DFT results

Compound, Space group, Theory, Remark, Result, observed
AlGeSb, R3̄m, r2SCAN, -, ρ 4.424 g/cm^3; average nearest-neighbor distance 2.597 angstrom; lattice parameter a 4.249 angstrom; lattice constant c 31.88 angstrom; mean distance d_avg of the 4 nearest atoms from the Al site 2.631 angstrom, -
ordered Mg₀.₂Zn₀.₈Se₀.₂S₀.₄Te₀.₄, Cm, HSE06, -, ρ 4.612 g/cm^3; average nearest-neighbor distance 2.439 angstrom; lattice parameter a 13.64 angstrom; unit-cell parameter b 4.126 angstrom; lattice constant c 10.08 angstrom; lattice parameter β (conventional cell) 119.8 deg, -
ordered Zr₀.₇₅Ti₀.₂₅VGe, I4mm, r2SCAN, -, ρ 6.876 g/cm^3; average nearest-neighbor distance 2.628 angstrom; lattice parameter a 5.207 angstrom; lattice constant c 14.53 angstrom; mean distance d_avg of the 5 nearest atoms from the Ti site 2.741 angstrom, -
Ba2Ti3MnAs4O2, Fmmm, PBEsol, -, ρ 5.893 g/cm^3; average nearest-neighbor distance 2.432 angstrom; lattice parameter a 7.967 angstrom; unit-cell parameter b 7.985 angstrom; lattice constant c 14.26 angstrom; average nearest-neighbor distance around Ti (CN = 2) 1.999 angstrom, -
Pd2Si, Immm, r2SCAN, -, ρ 9.525 g/cm^3; average nearest-neighbor distance 2.501 angstrom; lattice parameter a 2.949 angstrom; unit-cell parameter b 2.950 angstrom; lattice constant c 9.656 angstrom; mean distance d_avg of the 12 nearest atoms from the Pd site 2.780 angstrom, Pd2Si (P-62m): density 9.59 g/cm³
ordered CsBr₀.₇₅I₀.₂₅, Cmmm, r2SCAN, -, ρ 3.623 g/cm^3; average nearest-neighbor distance 3.677 angstrom; lattice parameter a 10.52 angstrom; unit-cell parameter b 14.88 angstrom; lattice constant c 5.258 angstrom; average nearest-neighbor distance around Cs (CN = 6) 3.721 angstrom, -
AgHg₂InTe₂Se₂, Fmm2, r2SCAN, -, ρ 6.783 g/cm^3; average nearest-neighbor distance 2.696 angstrom; lattice parameter a 9.000 angstrom; unit-cell parameter b 9.009 angstrom; lattice constant c 12.52 angstrom; average nearest-neighbor distance around Se (CN = 4) 2.684 angstrom, -
Pb₆ZnTe₇, I4/mmm, HSE06, -, ρ 7.820 g/cm^3; average nearest-neighbor distance 3.061 angstrom; lattice parameter a 4.578 angstrom; lattice constant c 44.62 angstrom; mean distance d_avg of the 6 nearest atoms from the Zn site 3.083 angstrom, -
MnPd₂, Immm, r2SCAN, not the ground state, ρ 9.848 g/cm^3; average nearest-neighbor distance 2.692 angstrom; lattice parameter a 2.875 angstrom; unit-cell parameter b 3.579 angstrom; lattice constant c 8.777 angstrom; mean distance d_avg of the 12 nearest atoms from the Pd site 2.787 angstrom, -
Ga4AlInN2As4, P1, r2SCAN, -, ρ 5.432 g/cm^3; average nearest-neighbor distance 2.138 angstrom; lattice parameter a 6.484 angstrom; unit-cell parameter b 6.501 angstrom; lattice constant c 6.575 angstrom; average distance between each Al atom and its closest neighbour 1.887 angstrom, -
Sc₃As₂Se, Immm, r2SCAN, -, ρ 4.920 g/cm^3; average nearest-neighbor distance 2.703 angstrom; lattice parameter a 3.866 angstrom; unit-cell parameter b 5.464 angstrom; lattice constant c 11.62 angstrom; mean distance d_avg of the 6 nearest atoms from the As site 2.716 angstrom, -
TiCo₄Ga, F4̄3m, r2SCAN, doubtful, ρ 7.931 g/cm^3; average nearest-neighbor distance 2.488 angstrom; lattice parameter a 6.664 angstrom; mean distance d_avg of the 16 nearest atoms from the Ti site 2.793 angstrom, -
LaGa₃Al₂, P3̄m1, r2SCAN, -, ρ 5.551 g/cm^3; average nearest-neighbor distance 2.777 angstrom; lattice parameter a 4.543 angstrom; lattice constant c 6.728 angstrom; mean distance d_avg of the 14 nearest atoms from the La site 3.315 angstrom, -
ordered PbGe₀.₅Si₀.₅, P3m1, r2SCAN, -, ρ 7.174 g/cm^3; average nearest-neighbor distance 2.673 angstrom; lattice parameter a 4.001 angstrom; lattice constant c 17.20 angstrom; mean distance d_avg of the 4 nearest atoms from the Pb site 3.040 angstrom, -
HfRhP, F-43m, r2SCAN, -, ρ 9.944 g/cm^3; average nearest-neighbor distance 2.568 angstrom; lattice parameter a 5.931 angstrom; mean distance d_avg of the 4 nearest atoms from the P site 2.568 angstrom, -
LaY₂F₃At₆, Cm, r²SCAN+D3(BJ), -, ρ 7.325 g/cm^3; average nearest-neighbor distance 2.810 angstrom; lattice parameter a 7.254 angstrom; unit-cell parameter b 12.56 angstrom; lattice constant c 8.478 angstrom; lattice parameter β (conventional cell) 106.6 deg, -